Simulation summary

[DFT (PBEsol)] vanadium molybdenum oxide (VMoO5), nanosheet (remark: doubtful): magnetic moment per atom = 0.08 μB/atom
[DFT (PBEsol)] titanium vanadium oxide (TiVO4) [Pmn21, #31]: formation energy = -2.72 eV per atom
[DFT (PBEsol)] Al2PBi [R-3m, #166], biaxially strained by +1.2% in the (0001) plane: DOS at the Fermi level = 0.408 states/eV per atom, Fermi velocity averaged over the Fermi surface = 9.595 10⁵ m/s, E(ε) − E(0) = 2.403 meV atom⁻¹, average in-plane stress (tensile positive) = 1.470 GPa
[DFT (PBEsol)] intermetallic CoNiAu2Sn4 [C2/m, #12], biaxially strained by -4.5% in the (001) plane: near-Fermi-level density of states (DOS, window half-width ≈ 0.2 eV) = 0.457 states/eV per atom, E(ε) − E(0) = 39.68 meV atom⁻¹, average in-plane stress (tensile positive) = -7.420 GPa
[DFT (PBE)] cadmium oxide (CdO), nanosheet, in-plane ε_xx = ε_yy = +1.2%: work function Φ = 4.53 eV
[DFT (PBEsol)] CaTi2O4-type MgAl2O4: ΔE relative to R3m = 35.43 meV atom⁻¹
[r2SCAN meta-GGA] Co3RuSiGe [Pm, #6]: magnetic moment per atom = 0.50 μB/atom
[DFT (PBE)] intermetallic Be15Cr6Pd8 [I-42m, #121]: formation energy = -0.21 eV per atom